First-principles data

HISS run on HfZrO4 [Pc], vacancy of O next to interstitial H, on the O site with 1 Hf + 2 Zr neighbours at a mean 2.11 Å, net spin 0 μB at charge +1 and 1 μB at charge 0 (remark: one charge is never the lowest (negative U); the host also self-traps holes; such values missed their lab check) finished: spectral width of the emission at T = 0 K (h⁺ capture, initial q = 0) = 0.54 eV
DFT-HSE06 run on zincblende boron nitride, N self-interstitial (N_i), total magnetic moment 2 μB for q = +1 and 1 μB for q = 0 (remark: such values missed their lab check) finished: spectral width of the emission at T = 0 K (e⁻ capture, initial q = +1) = 0.68 eV, spectral width of the emission at T = 0 K (h⁺ capture, initial q = 0) = 0.63 eV
DFT-r2SCAN run on GaAs (gallium(III) arsenide), vacancy–O defect pair (Vac_As–O_As), total magnetic moment 0 μB for q = 0 and 1 μB for q = -1 (remark: one charge is never the lowest (negative U); the same atoms are lower as another defect; such values missed their lab check) finished: spectral width of the emission at T = 0 K (h⁺ capture, initial q = -1) = 0.15 eV
DD-r2SCAN run on HfO2 [Pca21], C on O's site, on the O site with 4 Hf neighbours at a mean 2.18 Å, net spin 0 μB at charge +4 and 1 μB at charge +3, in a metastable form at charge +4 (remark: it has rearranged away from the named sites; such values missed their lab check) finished: spectral width of the emission at T = 0 K (e⁻ capture, initial q = +4) = 0.55 eV, spectral width of the emission at T = 0 K (h⁺ capture, initial q = +3) = 0.57 eV
HISS run on bixbyite In2O3 [Ia-3], Tc on In's site, on the In site with 6 O neighbours at a mean 2.18 Å, net spin 2 μB at charge +2 and 3 μB at charge +1, in a metastable form at charge +2 (remark: such values missed their lab check) finished: spectral width of the emission at T = 0 K (e⁻ capture, initial q = +2) = 0.57 eV
DFT-r2SCAN run on InP (indium(III) phosphide), Bi at the In position (Bi_In), total magnetic moment 0 μB for q = +2 and 1 μB for q = +1 (remark: such values missed their lab check) finished: spectral width of the emission at T = 0 K (e⁻ capture, initial q = +2) = 0.17 eV
HISS run on 2H-WS2 [P63/mmc], C on S's site, net spin 0 μB at charge 0 and 1 μB at charge -1 (remark: such values missed their lab check) finished: spectral width of the emission at T = 0 K (e⁻ capture, initial q = 0) = 0.17 eV, spectral width of the emission at T = 0 K (h⁺ capture, initial q = -1) = 0.14 eV
DFT-HSE06 run on ZnSe (zinc(II) selenide), Ge at the Zn position (Ge_Zn), total magnetic moment 1 μB for q = +1 and 0 μB for q = 0 (remark: such values missed their lab check) finished: spectral width of the emission at T = 0 K (e⁻ capture, initial q = +1) = 0.23 eV, spectral width of the emission at T = 0 K (h⁺ capture, initial q = 0) = 0.21 eV
DFT-HSE06 run on InGaZnO4 (IGZO) [P2/m], F–F defect pair (F_i–F_i), cation-ordered structure, total magnetic moment 1 μB for q = -1 and 0 μB for q = -2, metastable configuration at q = -2 (remark: one charge is never the lowest (negative U); such values missed their lab check) finished: spectral width of the emission at T = 0 K (h⁺ capture, initial q = -2) = 0.43 eV
HISS run on monoclinic ZrO2 [P21/c], Fe on Zr's site, net spin 5 μB at charge +1 and 4 μB at charge 0 (remark: the spin is unsure; a lower electronic state was found; such values missed their lab check) finished: spectral width of the emission at T = 0 K (e⁻ capture, initial q = +1) = 0.57 eV
HISS run on diamond cubic Si [Fd-3m], Sb on Si's site next to Te on Si's site, net spin 0 μB at charge +3 and 1 μB at charge +2 (remark: the pair isn't bound at some charges; such values missed their lab check) finished: spectral width of the emission at T = 0 K (e⁻ capture, initial q = +3) = 0.13 eV
HISS run on ZnO (zinc(II) oxide), Pb at the Zn position (Pb_Zn), total magnetic moment 0 μB for q = +2 and 1 μB for q = +1 (remark: such values missed their lab check) finished: spectral width of the emission at T = 0 K (e⁻ capture, initial q = +2) = 0.51 eV
DD-r2SCAN run on α-aluminum oxide, vacancy–C defect pair (Vac_O–C_O), total magnetic moment 0 μB for q = 0 and 1 μB for q = -1 (remark: a lower electronic state was found; such values missed their lab check) finished: spectral width of the emission at T = 0 K (e⁻ capture, initial q = 0) = 0.73 eV, spectral width of the emission at T = 0 K (h⁺ capture, initial q = -1) = 0.70 eV
HISS run on 4H-silicon carbide [P63mc], F–vacancy defect pair (F_i–Vac_Si), Si(k) site, total magnetization 2 μ_B (q = -1) and 1 μ_B (q = -2) (remark: the spin is unsure; such values missed their lab check) finished: spectral width of the emission at T = 0 K (h⁺ capture, initial q = -2) = 0.35 eV
HISS run on GaSb (gallium antimonide), Ga vacancy defect (Vac_Ga), total magnetic moment 2 μB for q = -1 and 1 μB for q = -2 (remark: the spin is unsure; such values missed their lab check) finished: spectral width of the emission at T = 0 K (e⁻ capture, initial q = -1) = 0.09 eV, spectral width of the emission at T = 0 K (h⁺ capture, initial q = -2) = 0.07 eV
DD-r2SCAN run on bixbyite scandia, Sc vacancy defect (Vac_Sc), Sc site surrounded by 6 O atoms averaging 2.12 Å away, m_tot(q = 0) = 1 μB, m_tot(q = -1) = 0 μB (remark: one charge is never the lowest (negative U); such values missed their lab check) finished: spectral width of the emission at T = 0 K (e⁻ capture, initial q = 0) = 0.71 eV, spectral width of the emission at T = 0 K (h⁺ capture, initial q = -1) = 0.64 eV
DFT-r2SCAN run on hexagonal lanthana [P-3m1], Bi at the La position (Bi_La), total magnetic moment 1 μB for q = -1 and 0 μB for q = -2 (remark: one charge is never the lowest (negative U); the same atoms are lower as another defect; the host also self-traps holes; such values missed their lab check) finished: spectral width of the emission at T = 0 K (h⁺ capture, initial q = -2) = 0.42 eV
DFT-HSE06 run on diamond (carbon), substitutional Na (Na_C), total magnetic moment 3 μB for q = 0 and 2 μB for q = -1 (remark: the spin is unsure; such values missed their lab check) finished: spectral width of the emission at T = 0 K (e⁻ capture, initial q = 0) = 0.16 eV, spectral width of the emission at T = 0 K (h⁺ capture, initial q = -1) = 0.12 eV
DFT-r2SCAN run on AlN (aluminum nitride), vacancy–B defect pair (Vac_N–B_Al), total magnetic moment 1 μB for q = +2 and 0 μB for q = +1 (remark: such values missed their lab check) finished: spectral width of the emission at T = 0 K (e⁻ capture, initial q = +2) = 0.56 eV
DD-r2SCAN run on zincblende Si0.5Ge0.5 [F-43m], H–vacancy defect pair (H_i–Vac_Si), chemically ordered alloy, total spin moment of 2 μ_B in the -1 charge state and 1 μ_B in the -2 charge state (remark: the spin is unsure; such values missed their lab check) finished: spectral width of the emission at T = 0 K (h⁺ capture, initial q = -2) = 0.11 eV
DD-r2SCAN run on cubic calcium fluoride, La at the Ca position (La_Ca), total magnetization (μB): 1 for q = 0, 0 for q = -1, metastable minimum for q = 0 (remark: such values missed their lab check) finished: spectral width of the emission at T = 0 K (h⁺ capture, initial q = -1) = 0.58 eV
DFT-r2SCAN run on zinc-blende GaP [F-43m], interstitial H, net spin 0 μB at charge +1 and 1 μB at charge 0, in a metastable form at charge +1 (remark: one charge is never the lowest (negative U); such values missed their lab check) finished: spectral width of the emission at T = 0 K (e⁻ capture, initial q = +1) = 0.18 eV, spectral width of the emission at T = 0 K (h⁺ capture, initial q = 0) = 0.18 eV
DD-r2SCAN run on rutile germania, Ag at the Ge position (Ag_Ge), total magnetization (μB): 0 for q = +1, 1 for q = 0, metastable minimum for q = +1 (remark: such values missed their lab check) finished: spectral width of the emission at T = 0 K (e⁻ capture, initial q = +1) = 0.65 eV
HISS run on GaN (gallium(III) nitride), F–P defect pair (F_i–P_N), total magnetization (μB): 0 for q = +3, 1 for q = +2, metastable minimum for q = +3 (remark: it has rearranged away from the named sites; one charge is never the lowest (negative U); such values missed their lab check) finished: spectral width of the emission at T = 0 K (e⁻ capture, initial q = +3) = 0.42 eV
DFT-r2SCAN run on HfSiO4 [I41/amd], Ge on Hf's site, net spin 1 μB at charge -1 and 0 μB at charge -2 (remark: one charge is never the lowest (negative U); such values missed their lab check) finished: spectral width of the emission at T = 0 K (e⁻ capture, initial q = -1) = 0.62 eV, spectral width of the emission at T = 0 K (h⁺ capture, initial q = -2) = 0.51 eV
DFT-HSE06 run on cubic Y2O3 [Ia-3], Si on Y's site, on the Y site with 6 O neighbours at a mean 2.28 Å, net spin 1 μB at charge 0 and 0 μB at charge -1, in a metastable form at charge -1 (remark: one charge is never the lowest (negative U); a lower electronic state was found; the host also self-traps holes; such values missed their lab check) finished: spectral width of the emission at T = 0 K (h⁺ capture, initial q = -1) = 0.48 eV
HISS run on MgO (magnesia), Tc at the Mg position (Tc_Mg), total magnetic moment 2 μB for q = +3 and 3 μB for q = +2 (remark: such values missed their lab check) finished: spectral width of the emission at T = 0 K (e⁻ capture, initial q = +3) = 0.76 eV
DFT-HSE06 run on monoclinic gallium(III) oxide, vacancy–Ti defect pair (Vac_O–Ti_Ga), CN(Ga site) = 6 O at 2.00 Å on average, CN(O site) = 4 Ga at 2.01 Å on average, total moment 0 μ_B in the +3 charge state and 1 μ_B in the +2 charge state (remark: one charge is never the lowest (negative U); the pair isn't bound at some charges; the host also self-traps holes; such values missed their lab check) finished: spectral width of the emission at T = 0 K (h⁺ capture, initial q = +2) = 0.57 eV
DFT-r2SCAN run on zincblende zinc sulphide [F-43m], Sc at the Zn position (Sc_Zn), total magnetic moment 0 μB for q = +1 and 1 μB for q = 0 (remark: such values missed their lab check) finished: spectral width of the emission at T = 0 K (h⁺ capture, initial q = 0) = 0.23 eV
HISS run on rutile SnO2 [P42/mnm], Sc on Sn's site, net spin 1 μB at charge 0 and 0 μB at charge -1 (remark: such values missed their lab check) finished: spectral width of the emission at T = 0 K (e⁻ capture, initial q = 0) = 0.56 eV
HISS run on β-silicon nitride, P–P defect pair (P_Si–P_Si), total magnetic moment 0 μB for q = +2 and 1 μB for q = +1 (remark: one charge is never the lowest (negative U); the pair isn't bound at some charges; such values missed their lab check) finished: spectral width of the emission at T = 0 K (e⁻ capture, initial q = +2) = 0.43 eV, spectral width of the emission at T = 0 K (h⁺ capture, initial q = +1) = 0.80 eV
HISS run on Si2N2O [Cmc21], O on N's site, net spin 1 μB at charge 0 and 0 μB at charge -1, in a metastable form at charge -1 (remark: one charge is never the lowest (negative U); such values missed their lab check) finished: spectral width of the emission at T = 0 K (h⁺ capture, initial q = -1) = 0.72 eV